{"compound": "gaseous Rh(cod)(C5H5)", "system": "from the crystal with space group P21/c, 4 formula units per primitive cell, hypothetical packing copied from the Co analogue", "method": "rev-vdW-DF2", "lowest harmonic frequency [1/cm]": 7}